Simulation summary

[DFT-PBEsol] ScTaIn2As2 (F222), under biaxial strain of +1.5% in the (001) plane: longest As bond length in the first coordination shell = 3.110 Å, strain component in the direction normal to (001) = -0.738 %
[rev-vdW-DF2] InB5As6 (Amm2), under an applied pressure of 6 GPa: longest As bond length in the first coordination shell = 2.073 Å, relative volume change = -13.54 %
[DFT-PBEsol] Cs4GaVAs4 (I222): longest As bond length in the first coordination shell = 2.497 Å
[DFT-PBEsol] arsenopyrite FeAsS, under biaxial strain of +2% in the (100) plane: longest As bond length in the first coordination shell = 2.424 Å, strain component in the direction normal to (100) = -0.621 %
[DFT-PBEsol] In6PNAs4 (Pmm2), under biaxial strain of +1.2% in the (001) plane: longest As bond length in the first coordination shell = 2.679 Å, strain component in the direction normal to (001) = -1.466 %
[DFT-PBE] Ga3PAs2 (Cm), +2% strain applied along the [010] axis: longest As bond length in the first coordination shell = 2.521 Å, mean lateral strain ε_lat = -0.430 %
[DFT-PBEsol] In4NPAs2 (Cm), under biaxial strain of +0.8% in the (001) plane: longest As bond length in the first coordination shell = 2.682 Å, strain component in the direction normal to (001) = -0.867 %
[rVV10] Al2B2N3As (Pmm2), under an applied pressure of 6 GPa: longest As bond length in the first coordination shell = 2.004 Å, relative volume change = -13.69 %
[DFT-PBEsol] TlInAsBr (Fmmm), under biaxial strain of +2% in the (100) plane: longest As bond length in the first coordination shell = 2.646 Å, strain component in the direction normal to (100) = -1.182 %
[DFT-PBEsol] In4Al2N3As3 (Pmm2), under biaxial strain of -3% in the (001) plane: longest As bond length in the first coordination shell = 2.606 Å, strain component in the direction normal to (001) = 4.311 %
[DFT-PBE] Al5GaAs4Sb2 (P1), under biaxial strain of +1% in the (100) plane: longest As bond length in the first coordination shell = 2.546 Å, strain component in the direction normal to (100) = -0.547 %
[DFT-PBEsol] ordered In0.5Ga0.5As0.5Sb0.5 (Pmm2), under biaxial strain of +3% in the (001) plane: longest As bond length in the first coordination shell = 2.671 Å, strain component in the direction normal to (001) = -3.165 %